Relaxed structures from a DFT study of these cases:
- a Si dangling bond (backed by three C) with B in place of the Si near the interface of Al2O3 on 4H-SiC(0001)
- a Si dangling bond (backed by three C) near the interface of Al2O3 on 4H-SiC(0001)

They can include metastable forms and reference structures, such as a clean host or a free molecule. Learned potentials proposed many of the starting structures, and made any amorphous part.

A periodic cell (Al50BC75H3O81Si74, charge -2), relaxed in r2SCAN:
284
Lattice="11.0974 0 0 -0.4268 11.0892 0 0.2194 0.2714 24.2736" pbc="T T T"
C 8.189 0.77 0.144
C 10.343 3.088 0.226
C 7.318 3.715 0.24
C 4.288 4.421 0.167
C 6.494 6.641 0.199
C 0.465 8.197 0.173
C 5.606 9.593 0.238
C 0.041 0.103 0.306
C 5.187 1.48 0.302
C 2.231 2.298 0.346
C 3.476 7.503 0.299
C 8.688 8.895 0.286
C 2.65 10.332 0.26
C 1.31 5.231 0.4
C 9.47 5.966 0.436
Si 6.499 0.236 0.804
Si 8.623 2.496 0.791
Si 5.603 3.232 0.832
Si 4.755 6.171 0.76
Si 6.904 8.381 0.808
Si 0.932 9.903 0.83
Si 3.485 0.948 0.873
Si 0.471 1.837 0.877
Si 7.736 5.429 0.889
Si 1.737 7.009 0.859
Si 9.01 10.666 0.891
Si 2.651 4.018 0.988
Si 9.937 7.689 0.975
Si 3.93 9.193 0.967
Si 10.718 4.73 1.061
C 6.472 0.279 2.743
C 8.61 2.504 2.737
C 4.748 6.203 2.717
C 6.915 8.41 2.742
C 3.475 1.029 2.78
C 0.498 1.794 2.786
C 5.604 3.245 2.752
C 2.625 4.005 2.845
C 7.737 5.454 2.792
C 1.765 6.961 2.782
C 9.897 7.69 2.845
C 3.915 9.172 2.841
C 0.902 9.912 2.764
C 9.014 10.644 2.791
C 10.725 4.731 2.897
Si 1.767 0.539 3.394
Si 9.875 1.284 3.396
Si 6.897 2.008 3.365
Si 3.911 2.751 3.411
Si 9.002 4.219 3.432
Si 6.022 4.972 3.386
Si 3.056 5.741 3.411
Si 8.173 7.185 3.411
Si 5.197 7.922 3.385
Si 2.191 8.688 3.414
Si 10.306 9.427 3.42
Si 7.313 10.141 3.394
Si 4.341 10.897 3.414
Si 0.918 3.497 3.458
Si 0.073 6.467 3.462
C 1.764 0.541 5.301
C 9.871 1.288 5.304
C 6.888 2.018 5.288
C 3.903 2.76 5.315
C 0.917 3.501 5.339
C 9.011 4.233 5.328
C 6.025 4.98 5.298
C 3.048 5.729 5.319
C 0.064 6.46 5.348
C 8.166 7.195 5.314
C 5.186 7.928 5.302
C 2.186 8.679 5.322
C 10.301 9.424 5.32
C 7.309 10.147 5.305
C 4.327 10.9 5.316
Si 6.459 0.294 5.924
Si 3.467 1.038 5.929
Si 0.485 1.77 5.921
Si 8.585 2.511 5.934
Si 5.614 3.255 5.923
Si 2.625 3.996 5.94
Si 7.732 5.472 5.933
Si 4.756 6.213 5.939
Si 9.872 7.698 5.94
Si 6.885 8.425 5.937
Si 3.902 9.168 5.929
Si 0.908 9.911 5.939
Si 9.017 10.652 5.929
Si 10.724 4.729 5.95
Si 1.769 6.956 5.955
C 6.446 0.295 7.816
C 3.459 1.043 7.824
C 0.482 1.773 7.798
C 8.579 2.515 7.834
C 5.614 3.263 7.82
C 2.617 3.994 7.839
C 10.721 4.728 7.842
C 7.738 5.48 7.822
C 4.751 6.214 7.836
C 1.763 6.95 7.846
C 9.869 7.701 7.822
C 6.879 8.431 7.832
C 3.894 9.171 7.832
C 0.906 9.909 7.837
C 9.014 10.658 7.827
Si 5.171 1.538 8.439
Si 10.298 2.989 8.445
Si 8.14 0.785 8.453
Si 2.175 2.268 8.456
Si 7.316 3.771 8.474
Si 4.328 4.485 8.46
Si 1.333 5.224 8.473
Si 9.442 5.98 8.461
Si 6.463 6.703 8.476
Si 3.47 7.447 8.472
Si 0.474 8.182 8.471
Si 8.587 8.929 8.461
Si 5.601 9.661 8.476
Si 2.613 10.408 8.464
Si 10.728 11.15 8.453
C 8.108 0.778 10.345
C 5.139 1.553 10.31
C 9.465 5.982 10.333
C 8.595 8.952 10.34
C 11.186 0.182 10.376
C 2.042 2.237 10.4
C 10.375 2.887 10.354
C 7.341 3.78 10.397
C 4.309 4.463 10.359
C 1.327 5.218 10.378
C 6.466 6.699 10.365
C 3.458 7.445 10.373
C 0.476 8.197 10.368
C 5.589 9.66 10.387
C 2.612 10.418 10.364
B 0.463 1.772 10.525
Si 8.598 2.475 10.909
Si 9.019 10.694 10.925
Si 6.391 0.307 10.992
Si 3.426 1.062 10.963
Si 5.616 3.254 10.952
Si 2.575 3.973 10.965
Si 10.709 4.686 10.951
Si 4.754 6.207 10.966
Si 1.748 6.937 10.983
Si 9.863 7.718 10.989
Si 6.883 8.43 11.02
Si 3.882 9.17 10.979
Si 0.906 9.938 10.976
Si 7.79 5.535 11.058
O 10.552 4.669 12.53
H 4.721 6.179 12.459
O 6.192 0.4 12.63
O 3.602 1.145 12.632
O 8.438 2.415 12.568
O 5.584 3.172 12.623
O 2.751 4.005 12.643
O 1.83 6.882 12.644
O 9.745 7.891 12.643
O 6.912 8.296 12.618
O 3.774 9.275 12.627
O 0.902 9.705 12.616
O 9.069 10.728 12.561
O 7.986 5.713 12.688
Al 4.261 10.858 13.519
Al 3.956 2.862 13.59
Al 8.097 7.431 13.6
Al 6.891 2.304 13.735
Al 9.348 4.08 13.669
Al 2.022 8.498 13.694
Al 10.164 9.413 13.737
Al 9.565 1.027 13.769
Al 2.568 5.434 13.94
O 10.384 2.591 14.053
O 10.506 11.117 14.406
O 7.966 1.01 14.624
O 5.07 1.864 14.635
O 7.727 3.736 14.571
O 2.726 10.161 14.601
O 3.92 4.369 14.742
O 2.911 7.099 14.72
O 8.686 8.895 14.658
O 2.058 1.727 14.829
O 0.476 8.721 14.778
O 1.257 4.588 14.934
Al 1.129 11.088 14.857
Al 0.719 2.841 15.036
O 9.745 5.189 15.066
O 5.196 10.405 15.115
O 7.59 6.812 15.267
Al 7.867 5.111 15.729
Al 6.681 11.171 15.814
Al 0.128 5.528 15.956
Al 3.868 9.617 16.079
Al 4.699 1.405 16.293
Al 8.102 8.385 16.291
Al 4.426 4.405 16.437
Al 2.902 7.198 16.486
O 10.991 2.439 16.608
O 1.026 6.886 16.629
Al 0.407 8.619 16.62
O 0.625 10.683 16.586
O 6.216 4.35 16.703
O 4.568 8.042 16.812
O 2.336 8.898 16.845
O 6.36 1.371 16.878
O 7.394 10.04 16.94
O 3.481 11.113 17.013
O 9.717 8.455 17.139
O 4.034 2.797 17.186
O 3.265 5.567 17.241
O 8.777 5.077 17.311
Al 0.265 0.962 17.493
O 0.276 4.757 17.593
Al 6.846 2.92 17.657
Al 9.955 3.618 17.695
O 7.209 7.515 17.809
O 8.518 2.563 17.918
Al 1.945 10.473 17.865
O 1.86 1.128 18.32
Al 1.822 5.279 18.341
Al 8.506 6.442 18.403
Al 5.422 7.824 18.396
O 10.118 0.259 18.477
O 0.616 9.006 18.584
Al 3.228 2.18 18.655
Al 7.179 10.33 18.742
Al 9.961 8.922 18.955
O 5.591 9.593 18.988
O 2.291 3.667 19.121
O 10.438 2.868 19.27
O 6.197 3.382 19.323
Al 9.185 1.496 19.392
O 9.772 7.166 19.4
O 2.607 10.063 19.424
O 4.556 1.156 19.547
O 5.486 6.268 19.498
O 7.395 0.857 19.552
O 1.645 6.485 19.638
O 3.768 7.945 19.616
Al 1.983 8.358 19.72
O 8.363 9.405 19.663
O 8.17 5.389 19.796
Al 4.235 10.4 19.828
Al 0.837 3.177 20.045
Al 6.522 4.98 20.004
Al 5.969 1.988 20.431
Al 4.414 6.899 20.842
O 1.302 1.794 20.936
Al 9.385 6.231 20.938
O 9.665 1.02 21.131
O 10.466 9.625 21.11
O 0.622 4.46 21.164
Al 0.332 0.308 21.54
O 4.375 2.675 21.513
Al 1.471 6.086 21.453
Al 8.597 9.21 21.47
O 3.4 5.611 21.594
O 1.755 8.37 21.552
O 4.348 10.266 21.611
O 8.232 7.398 21.661
O 7.228 2.279 21.808
O 6.463 5.065 21.822
O 10.872 6.819 21.786
O 5.67 7.818 21.753
Al 2.828 1.601 21.857
O 7.223 10.287 21.995
O 1.803 11.027 21.974
O 9.223 4.66 22.067
Al 8.357 0.862 22.371
Al 0.055 8.468 22.45
Al 6.84 6.761 22.517
Al 5.651 9.488 22.548
Al 7.666 3.89 22.559
Al 3.91 4.143 22.576
Al 2.802 9.697 22.593
Al 10.865 4.293 22.738
O 2.602 2.83 23.148
O 11.044 0.549 23.2
O 1.256 5.331 23.239
O 3.703 8.222 23.181
O 9.366 9.089 23.156
H 5.4 1.744 23.479
H 9.736 6.294 23.623

A periodic cell (Al50BC75H3O81Si74), relaxed in r2SCAN:
284
Lattice="11.0974 0 0 -0.4268 11.0892 0 0.2194 0.2714 24.2736" pbc="T T T"
C 8.166 0.786 0.12
C 10.314 3.069 0.219
C 7.302 3.736 0.211
C 4.27 4.428 0.174
C 6.472 6.646 0.223
C 0.426 8.196 0.205
C 5.573 9.618 0.179
C 0.045 0.08 0.292
C 5.163 1.507 0.314
C 3.418 7.503 0.28
C 8.665 8.902 0.26
C 2.576 10.466 0.284
C 2.202 2.325 0.375
C 1.28 5.224 0.373
C 9.447 5.969 0.424
Si 6.473 0.255 0.803
Si 8.594 2.51 0.789
Si 5.596 3.261 0.841
Si 4.728 6.179 0.766
Si 6.879 8.39 0.791
Si 0.446 1.83 0.882
Si 7.718 5.44 0.902
Si 1.691 7.005 0.866
Si 3.911 9.197 0.903
Si 0.861 9.886 0.882
Si 8.988 10.672 0.854
Si 3.48 1.062 0.981
Si 2.626 4.045 0.999
Si 10.692 4.731 1.049
Si 9.902 7.689 0.988
C 6.458 0.289 2.726
C 8.588 2.515 2.724
C 4.724 6.218 2.708
C 6.894 8.431 2.715
C 3.462 1.052 2.825
C 0.48 1.796 2.777
C 5.591 3.262 2.75
C 2.608 4.019 2.846
C 7.721 5.464 2.789
C 1.739 6.96 2.776
C 9.87 7.699 2.843
C 3.879 9.197 2.779
C 0.902 9.917 2.775
C 9.011 10.659 2.754
C 10.706 4.734 2.88
Si 1.746 0.55 3.415
Si 9.856 1.296 3.391
Si 6.881 2.022 3.367
Si 3.902 2.783 3.436
Si 8.985 4.228 3.432
Si 6.007 4.989 3.39
Si 3.035 5.753 3.418
Si 8.148 7.197 3.409
Si 5.174 7.941 3.362
Si 2.175 8.685 3.414
Si 10.288 9.434 3.419
Si 7.305 10.155 3.38
Si 4.333 10.904 3.415
Si 0.9 3.506 3.457
Si 0.049 6.471 3.463
C 1.751 0.551 5.302
C 9.858 1.297 5.29
C 6.874 2.027 5.279
C 3.892 2.775 5.32
C 0.903 3.508 5.331
C 8.997 4.242 5.32
C 6.01 4.993 5.29
C 3.034 5.739 5.315
C 0.048 6.467 5.34
C 8.148 7.207 5.303
C 5.167 7.945 5.275
C 2.177 8.685 5.31
C 10.289 9.435 5.308
C 7.301 10.159 5.285
C 4.316 10.905 5.304
Si 6.45 0.303 5.92
Si 3.457 1.047 5.931
Si 0.47 1.781 5.921
Si 8.573 2.52 5.931
Si 5.604 3.268 5.926
Si 2.61 4.007 5.944
Si 10.71 4.737 5.949
Si 7.719 5.483 5.929
Si 4.742 6.226 5.932
Si 9.857 7.707 5.934
Si 6.869 8.438 5.926
Si 3.889 9.177 5.928
Si 0.897 9.918 5.938
Si 9.005 10.663 5.925
Si 1.754 6.963 5.952
C 6.437 0.302 7.806
C 3.452 1.05 7.818
C 0.473 1.781 7.791
C 8.572 2.522 7.824
C 5.607 3.272 7.814
C 2.608 4.002 7.834
C 10.713 4.735 7.833
C 7.729 5.489 7.81
C 4.742 6.225 7.823
C 1.753 6.958 7.837
C 9.86 7.709 7.81
C 6.867 8.441 7.816
C 3.884 9.179 7.824
C 0.898 9.916 7.828
C 9.005 10.666 7.816
Si 8.132 0.793 8.446
Si 5.164 1.546 8.435
Si 10.289 2.997 8.44
Si 8.576 8.937 8.449
Si 10.72 11.158 8.445
Si 2.167 2.275 8.453
Si 7.312 3.78 8.464
Si 4.32 4.495 8.453
Si 1.325 5.232 8.468
Si 9.434 5.988 8.451
Si 6.454 6.712 8.466
Si 3.461 7.454 8.465
Si 0.466 8.189 8.462
Si 5.592 9.668 8.469
Si 2.605 10.417 8.461
C 8.102 0.786 10.338
C 5.136 1.56 10.306
C 10.371 2.894 10.345
C 4.306 4.47 10.348
C 9.462 5.987 10.319
C 8.589 8.958 10.326
C 11.181 0.189 10.363
C 2.038 2.244 10.397
C 7.342 3.788 10.38
C 1.325 5.225 10.369
C 6.461 6.705 10.353
C 3.452 7.45 10.363
C 0.473 8.203 10.356
C 5.582 9.663 10.377
C 2.606 10.426 10.362
B 0.458 1.779 10.518
Si 8.595 2.485 10.898
Si 5.62 3.264 10.931
Si 10.709 4.694 10.939
Si 9.014 10.7 10.908
Si 6.385 0.309 10.985
Si 3.423 1.072 10.963
Si 2.573 3.98 10.956
Si 7.788 5.54 11.042
Si 4.75 6.213 10.957
Si 1.743 6.942 10.974
Si 9.861 7.722 10.967
Si 6.878 8.435 11.008
Si 3.874 9.172 10.969
Si 0.898 9.945 10.964
H 4.717 6.186 12.449
O 10.568 4.681 12.52
O 9.079 10.733 12.544
O 6.183 0.382 12.623
O 3.611 1.159 12.639
O 8.441 2.44 12.561
O 5.607 3.193 12.604
O 2.761 4.01 12.637
O 1.828 6.886 12.637
O 9.751 7.892 12.623
O 6.913 8.298 12.607
O 3.757 9.269 12.622
O 0.886 9.707 12.608
O 7.99 5.711 12.672
Al 4.247 10.849 13.488
Al 4.006 2.897 13.562
Al 9.369 4.066 13.645
Al 8.117 7.426 13.557
Al 9.575 1.026 13.749
Al 6.905 2.334 13.734
Al 2.015 8.493 13.678
Al 10.175 9.429 13.693
Al 2.564 5.428 13.927
O 10.405 2.584 14.027
O 10.496 11.116 14.407
O 7.978 1.019 14.608
O 5.127 1.922 14.629
O 7.754 3.74 14.588
O 8.699 8.915 14.619
O 2.721 10.148 14.608
O 3.945 4.394 14.726
O 2.888 7.088 14.728
O 0.477 8.75 14.776
O 2.056 1.687 14.877
Al 1.107 11.063 14.87
Al 0.724 2.806 15.03
O 1.28 4.555 14.954
O 9.781 5.171 15.053
O 5.164 10.45 15.134
O 7.652 6.809 15.239
Al 7.961 5.118 15.716
Al 6.693 11.173 15.778
Al 0.15 5.484 15.975
Al 3.832 9.613 16.067
Al 4.742 1.38 16.25
Al 8.153 8.38 16.22
Al 4.451 4.402 16.413
Al 2.847 7.165 16.487
O 10.94 2.391 16.594
O 0.98 6.886 16.63
Al 0.378 8.615 16.603
O 0.592 10.684 16.613
O 6.242 4.382 16.749
O 4.538 8.002 16.821
O 6.405 1.38 16.889
O 2.316 8.884 16.853
O 7.37 10.009 16.902
O 3.48 11.12 17.028
O 4.06 2.782 17.134
O 9.708 8.457 17.15
O 8.895 5.065 17.315
O 3.262 5.537 17.265
Al 0.232 0.958 17.552
O 0.357 4.693 17.63
Al 6.852 2.947 17.687
Al 10.039 3.571 17.734
O 7.293 7.443 17.713
Al 1.923 10.451 17.852
O 8.532 2.626 18.083
Al 5.631 7.777 18.204
O 1.848 1.116 18.363
Al 1.884 5.175 18.409
Al 8.645 6.475 18.357
O 9.659 11.219 18.532
Al 3.285 2.125 18.577
O 0.581 9.069 18.615
Al 7.12 10.31 18.683
O 5.541 9.48 18.888
Al 9.898 9.078 18.973
O 10.647 2.602 19.206
O 2.387 3.566 19.206
Al 9.152 1.458 19.39
O 6.162 3.458 19.352
O 9.822 7.239 19.419
O 2.687 10.012 19.355
O 7.37 0.811 19.549
O 4.603 1.19 19.473
O 5.358 6.458 19.513
O 8.185 9.298 19.611
O 1.693 6.439 19.678
Al 4.305 10.47 19.671
O 8.134 5.506 19.763
Al 1.78 8.424 19.829
Al 6.474 5.114 19.941
Al 1.016 2.836 20.102
Al 5.922 2.046 20.451
O 3.383 8.135 20.599
Al 9.432 6.285 20.921
O 10.204 9.702 20.947
O 1.52 1.365 21.034
Al 4.425 6.893 21.057
O 9.62 1.166 21.193
O 0.674 4.177 21.179
Al 1.503 5.811 21.423
Al 8.516 9.184 21.407
O 4.513 10.331 21.436
Al 11.156 0.263 21.485
O 1.365 9.087 21.519
O 4.424 2.557 21.602
O 3.42 5.471 21.599
O 11.021 6.843 21.732
O 8.281 7.394 21.711
O 7.206 2.339 21.789
O 6.443 5.145 21.78
O 5.727 7.881 21.852
O 9.248 4.688 22.014
Al 3.024 9.334 22.039
O 7.27 10.361 21.966
Al 2.985 1.442 22.122
Al 8.263 0.944 22.377
Al 7.656 3.956 22.518
Al -0.007 8.521 22.527
Al 5.753 9.601 22.486
Al 3.937 4.065 22.614
Al 6.881 6.785 22.568
Al 10.843 4.196 22.73
O 2.751 10.961 23.032
O 0.381 0.358 23.14
O 3.516 8.042 23.124
O 9.363 9.146 23.117
O 2.601 2.818 23.172
O 1.226 5.252 23.216
H 5.358 1.77 23.494
H 9.718 6.289 23.61

A periodic cell (Al50BC75H3O81Si74, charge +2), relaxed in r2SCAN:
284
Lattice="11.0974 0 0 -0.4268 11.0892 0 0.2194 0.2714 24.2736" pbc="T T T"
C 8.166 0.785 0.115
C 10.311 3.065 0.212
C 7.3 3.736 0.204
C 4.267 4.434 0.17
C 6.468 6.648 0.218
C 0.416 8.194 0.199
C 5.569 9.622 0.175
C 0.041 0.081 0.268
C 5.163 1.511 0.308
C 3.408 7.517 0.272
C 8.661 8.899 0.253
C 2.566 10.477 0.267
C 2.201 2.331 0.359
C 1.27 5.22 0.355
C 9.442 5.966 0.42
Si 6.476 0.253 0.8
Si 8.593 2.507 0.785
Si 5.601 3.261 0.839
Si 4.731 6.177 0.767
Si 6.874 8.386 0.791
Si 0.451 1.832 0.879
Si 7.715 5.435 0.898
Si 1.688 7.002 0.866
Si 3.916 9.202 0.907
Si 0.865 9.873 0.88
Si 8.982 10.665 0.855
Si 3.486 1.065 0.98
Si 2.635 4.045 0.997
Si 10.686 4.721 1.045
Si 9.899 7.68 0.985
C 6.454 0.292 2.723
C 8.583 2.516 2.719
C 5.586 3.265 2.747
C 4.717 6.222 2.705
C 6.889 8.433 2.713
C 3.458 1.054 2.821
C 0.477 1.796 2.772
C 2.601 4.021 2.841
C 7.715 5.465 2.785
C 1.733 6.96 2.773
C 9.864 7.699 2.839
C 3.873 9.201 2.778
C 0.896 9.918 2.767
C 9.008 10.661 2.751
C 10.7 4.734 2.876
Si 1.744 0.551 3.415
Si 9.853 1.296 3.389
Si 6.88 2.022 3.367
Si 3.901 2.783 3.437
Si 8.981 4.226 3.432
Si 6.005 4.989 3.391
Si 3.033 5.752 3.423
Si 8.144 7.195 3.409
Si 5.173 7.94 3.366
Si 2.172 8.684 3.414
Si 10.283 9.431 3.419
Si 7.302 10.155 3.38
Si 4.333 10.906 3.417
Si 0.896 3.506 3.457
Si 0.043 6.467 3.462
C 1.745 0.552 5.3
C 9.853 1.3 5.287
C 6.868 2.03 5.276
C 3.886 2.777 5.318
C 0.897 3.51 5.329
C 8.991 4.244 5.317
C 6.004 4.996 5.288
C 3.027 5.74 5.315
C 0.041 6.468 5.336
C 8.142 7.209 5.3
C 5.161 7.947 5.275
C 2.171 8.687 5.306
C 10.283 9.437 5.305
C 7.296 10.161 5.281
C 4.311 10.907 5.303
Si 6.443 0.307 5.921
Si 3.45 1.05 5.933
Si 0.463 1.784 5.923
Si 8.566 2.523 5.933
Si 5.597 3.271 5.928
Si 2.602 4.01 5.948
Si 7.711 5.486 5.931
Si 4.734 6.229 5.936
Si 9.849 7.71 5.934
Si 6.863 8.442 5.926
Si 3.882 9.18 5.93
Si 0.889 9.922 5.939
Si 8.999 10.667 5.925
Si 10.702 4.74 5.95
Si 1.746 6.965 5.955
C 6.433 0.303 7.804
C 3.447 1.051 7.817
C 0.468 1.782 7.79
C 8.566 2.523 7.822
C 5.602 3.273 7.813
C 2.602 4.003 7.835
C 10.707 4.736 7.832
C 7.724 5.49 7.809
C 4.736 6.225 7.823
C 1.747 6.958 7.835
C 9.855 7.71 7.807
C 6.863 8.441 7.813
C 3.879 9.179 7.822
C 0.894 9.916 7.826
C 9.001 10.668 7.812
Si 5.156 1.549 8.44
Si 10.281 3 8.446
Si 10.714 11.162 8.449
Si 8.125 0.798 8.452
Si 2.159 2.278 8.46
Si 7.302 3.783 8.472
Si 4.311 4.497 8.461
Si 1.316 5.235 8.474
Si 9.426 5.993 8.456
Si 6.444 6.716 8.47
Si 3.452 7.457 8.47
Si 0.458 8.193 8.467
Si 8.569 8.943 8.453
Si 5.583 9.671 8.471
Si 2.597 10.42 8.467
C 8.099 0.787 10.338
C 5.133 1.559 10.305
C 10.367 2.892 10.345
C 9.454 5.99 10.318
C 6.453 6.707 10.35
C 8.585 8.962 10.324
C 11.18 0.19 10.362
C 2.035 2.242 10.398
C 7.334 3.79 10.382
C 4.298 4.468 10.351
C 1.318 5.223 10.37
C 3.446 7.448 10.362
C 0.468 8.202 10.354
C 5.577 9.663 10.37
C 2.602 10.425 10.36
B 0.461 1.773 10.522
Si 8.593 2.484 10.912
Si 5.617 3.26 10.948
Si 10.705 4.688 10.946
Si 9.015 10.699 10.92
Si 6.387 0.303 10.994
Si 3.425 1.066 10.975
Si 2.57 3.976 10.971
Si 4.748 6.209 10.969
Si 1.74 6.937 10.985
Si 9.86 7.718 10.979
Si 6.878 8.433 11.015
Si 3.874 9.166 10.979
Si 0.898 9.936 10.976
Si 7.784 5.539 11.054
O 10.545 4.687 12.521
H 4.719 6.187 12.458
O 9.078 10.736 12.548
O 6.18 0.37 12.622
O 3.609 1.149 12.641
O 8.437 2.445 12.564
O 5.598 3.186 12.611
O 2.753 4.004 12.642
O 1.824 6.883 12.64
O 9.747 7.893 12.625
O 6.907 8.307 12.609
O 3.763 9.266 12.623
O 0.888 9.694 12.61
O 7.971 5.73 12.672
Al 4.251 10.841 13.502
Al 3.985 2.879 13.587
Al 8.109 7.435 13.569
Al 9.375 4.056 13.669
Al 2.007 8.482 13.698
Al 10.186 9.421 13.711
Al 9.584 1.02 13.765
Al 6.904 2.34 13.751
Al 2.567 5.423 13.944
O 10.415 2.58 14.025
O 10.518 11.113 14.401
O 7.981 1.019 14.608
O 5.131 1.911 14.63
O 7.757 3.742 14.591
O 8.697 8.922 14.619
O 2.72 10.148 14.608
O 3.944 4.387 14.729
O 2.888 7.086 14.73
O 0.472 8.722 14.78
O 2.081 1.713 14.86
Al 1.127 11.089 14.877
Al 0.732 2.814 15.035
O 1.277 4.56 14.955
O 9.781 5.171 15.06
O 5.168 10.445 15.137
O 7.652 6.812 15.242
Al 7.954 5.121 15.724
Al 6.7 11.168 15.779
Al 0.149 5.489 15.981
Al 3.838 9.611 16.073
Al 8.156 8.381 16.224
Al 4.753 1.376 16.257
Al 4.459 4.403 16.415
Al 2.855 7.164 16.491
O 10.949 2.385 16.592
O 0.992 6.879 16.647
Al 0.387 8.608 16.607
O 0.605 10.695 16.61
O 6.252 4.384 16.744
O 4.543 8.004 16.818
O 6.414 1.376 16.89
O 2.32 8.884 16.854
O 7.376 10.008 16.906
O 3.486 11.119 17.034
O 4.072 2.782 17.134
O 9.714 8.455 17.146
O 8.893 5.06 17.32
O 3.272 5.537 17.265
Al 0.239 0.958 17.558
O 0.357 4.687 17.629
Al 6.863 2.946 17.678
Al 10.041 3.566 17.73
O 7.302 7.444 17.716
Al 1.927 10.453 17.855
O 8.539 2.614 18.078
Al 5.639 7.778 18.194
O 1.853 1.119 18.374
Al 1.885 5.176 18.397
Al 8.652 6.473 18.356
O 9.673 11.211 18.544
Al 3.292 2.13 18.574
O 0.581 9.074 18.614
Al 7.118 10.311 18.682
O 5.544 9.476 18.894
Al 9.897 9.078 18.956
O 10.65 2.596 19.206
O 2.395 3.57 19.205
O 6.173 3.453 19.345
Al 9.159 1.455 19.387
O 9.824 7.244 19.422
O 2.69 10.005 19.359
O 4.604 1.19 19.477
O 5.364 6.452 19.5
O 7.371 0.811 19.56
O 8.191 9.305 19.611
O 1.692 6.439 19.671
Al 4.306 10.473 19.662
O 8.139 5.508 19.767
Al 1.78 8.419 19.819
Al 6.479 5.108 19.927
Al 1.025 2.83 20.09
Al 5.942 2.036 20.433
O 3.376 8.124 20.606
Al 9.43 6.285 20.915
O 1.524 1.362 21.04
Al 4.429 6.88 21.024
O 10.207 9.686 20.974
O 9.627 1.158 21.196
O 0.683 4.169 21.179
Al 1.507 5.807 21.404
Al 8.507 9.181 21.397
O 4.503 10.334 21.436
Al 11.165 0.257 21.469
O 1.366 9.089 21.517
O 4.434 2.558 21.605
O 3.421 5.474 21.598
O 11.023 6.832 21.738
O 8.281 7.393 21.717
O 7.208 2.334 21.791
O 6.436 5.14 21.776
O 5.712 7.873 21.854
O 9.246 4.685 22.016
Al 3.025 9.327 22.018
O 7.265 10.355 21.97
Al 3.002 1.445 22.103
Al 8.261 0.939 22.361
Al 7.654 3.953 22.504
Al -0.021 8.523 22.497
Al 5.746 9.596 22.474
Al 3.95 4.068 22.596
Al 6.874 6.78 22.555
Al 10.839 4.189 22.712
O 2.743 10.963 23.04
O 0.374 0.358 23.14
O 3.509 8.061 23.138
O 9.351 9.145 23.127
O 2.606 2.816 23.173
O 1.226 5.246 23.218
H 5.359 1.776 23.488
H 9.712 6.286 23.605
